First-principles data

Formula; Functional; Remark; Index of refraction at 633 nm
a-B-N-Si (26 at.% N and 21 at.% Si, balance B, ρ = 2.115 g/cm³); r2SCAN with HSE06's shift; "a learned potential made the glass; this method failed a lab check: refractive index"; 3.062
a-InZnGaOx (In:Zn:Ga = 73:17:10); r2SCAN with HSE06's shift; a learned potential made the glass; 2.126
a-Zn₀.₆₆Hf₀.₂₅In₀.₀₉O₁.₂₉; r2SCAN with HSE06's shift; a learned potential made the glass; 2.045
a-ZnSnOx (Zn:Sn = 70:30); r2SCAN with HSE06's shift; a learned potential made the glass; 2.084
amorphous In53Ga20Zn18Sn9 oxide; r2SCAN with HSE06's shift; a learned potential made the glass; 2.081
a-In₀.₃Zn₀.₂₈Al₀.₂₂Mg₀.₂O₁.₂₆; r2SCAN with HSE06's shift; a learned potential made the glass; 1.913
amorphous In46Zn35Sn19 oxide; r2SCAN with HSE06's shift; a learned potential made the glass; 2.114
a-Zn₀.₄₆In₀.₂₆Ge₀.₁₆Ga₀.₁₂O₁.₃₅; r2SCAN with HSE06's shift; a learned potential made the glass; 2.019